DFT results

compound; space group; system; functional; remark; result
MoNbSe₄; P6̄m2; arsenic substituting for selenium (next to 3 Nb), site fraction 1/16; PBE+D3(BJ); -; mean density of states in a window of roughly ±0.4 eV centred on EF 0.428 states/eV per atom
Ba2SrNb3O9; P-3m1; -; PBEsol; -; "mean density of states in a window of roughly ±0.4 eV centred on EF 0.239 states/eV per atom; mixing energy relative to SrNbO₃ and BaNbO₃ in the Pm3̄m structure 1.665 meV atom⁻¹"
C11b tungsten disilicide; -; -; r²SCAN; -; mean density of states in a window of roughly ±0.4 eV centred on EF 0.104 states/eV per atom
As₄Sc₃Th; Pm3̄m; neutral scandium monovacancy, periodic cell with 32 atoms; PBEsol; -; mean density of states in a window of roughly ±0.4 eV centred on EF 0.239 states/eV per atom
Ga2PSb; R3m; neutral Sb interstitial, 28-atom cell; LDA; -; mean density of states in a window of roughly ±0.4 eV centred on EF 0.130 states/eV per atom
AlPt₆Zn; P4/mmm; -; PBE; -; mean density of states in a window of roughly ±0.4 eV centred on EF 0.676 states/eV per atom
Ge₂La₂SnZn₆; Amm2; -; LAK; -; mean density of states in a window of roughly ±0.4 eV centred on EF 0.157 states/eV per atom
BaEuSi₄; P3̄m1; -; PBE; -; "mean density of states in a window of roughly ±0.4 eV centred on EF 0.733 states/eV per atom; spin polarization around the Fermi energy 51.73 %; highest spin moment of any atom 6.662 Bohr magnetons"
SnGe15; Cm; P substituting for Ge (site 9 of 15), 1 in 30; PBE; doubtful; mean density of states in a window of roughly ±0.4 eV centred on EF 0.147 states/eV per atom
Bi₃Ga₂In; P3m1; neutral bismuth monovacancy (next to 4 Ga), periodic cell with 24 atoms; PBEsol; -; mean density of states in a window of roughly ±0.4 eV centred on EF 0.254 states/eV per atom
AuCr₂GaO₄; C2/m; -1% biaxial strain in the (001) plane, indexed on the ordered cell; optB88-vdW; not the ground state; "mean density of states in a window of roughly ±0.4 eV centred on EF 0.227 states/eV per atom; spin polarization around the Fermi energy 21.54 %; highest spin moment of any atom 2.643 Bohr magnetons"
C₃GeSi₄; Pmm2; neutral copper interstitial, periodic cell with 32 atoms; r²SCAN; -; mean density of states in a window of roughly ±0.4 eV centred on EF 0.084 states/eV per atom
CGe₄PbSi₄; Imm2; antimony substituting for germanium (site 1 of 4), 12.5% Sb substitution; r2SCAN+rVV10; -; mean density of states in a window of roughly ±0.4 eV centred on EF 0.155 states/eV per atom
Ta₂Si (ditantalum silicide); I4/mcm; hafnium substituting for tantalum, 6.25% Hf substitution; PBEsol; -; mean density of states in a window of roughly ±0.4 eV centred on EF 0.586 states/eV per atom
CN₂TaW₂; Cm; phosphorus substituting for nitrogen (next to 3 Ta and 3 W), 25% P substitution; PBE; -; mean density of states in a window of roughly ±0.4 eV centred on EF 0.282 states/eV per atom
LaB₆ (lanthanum hexaboride); Pm3̄m; neutral native boron interstitial, periodic cell with 28 atoms; r²SCAN; -; mean density of states in a window of roughly ±0.4 eV centred on EF 0.129 states/eV per atom
Se₄SnZr; P2/m; bismuth substituting for tin, site fraction 1/4; PBE+D3(BJ); doubtful; mean density of states in a window of roughly ±0.4 eV centred on EF 0.259 states/eV per atom
NiSi₂Ti; Pmm2; indium substituting for silicon (site 1 of 2), site fraction 1/16; PBE; -; mean density of states in a window of roughly ±0.4 eV centred on EF 0.542 states/eV per atom
NbO₄W; P6̄m2; tantalum substituting for niobium, site fraction 1/4; r2SCAN+SOC; -; mean density of states in a window of roughly ±0.4 eV centred on EF 0.326 states/eV per atom
SiZr₃; P4₂/n; -; LDA; -; mean density of states in a window of roughly ±0.4 eV centred on EF 1.014 states/eV per atom
HfSTe; P3m1; neutral sulfur-on-tellurium antisite, periodic cell with 27 atoms; PBE+D3(BJ); -; mean density of states in a window of roughly ±0.4 eV centred on EF 0.187 states/eV per atom
ordered In₀.₅Al₀.₅P₀.₅Sb₀.₅; R3m; neutral antimony monovacancy, periodic cell with 28 atoms; AM05; -; mean density of states in a window of roughly ±0.4 eV centred on EF 0.334 states/eV per atom
ordered PtSe₁.₇₅Te₀.₂₅; Cm; -; r2SCAN+rVV10; doubtful: it relaxed to a cell whose proportions differ from the given one's by over 8%; mean density of states in a window of roughly ±0.4 eV centred on EF 0.203 states/eV per atom
MoNbS₂Se₂; P3m1; neutral sulfur-on-niobium antisite, (0001)-oriented, in-plane biaxial strain of -0.8%, supercell size 24 atoms; GFN1-xTB (tight binding); -; mean density of states in a window of roughly ±0.4 eV centred on EF 0.309 states/eV per atom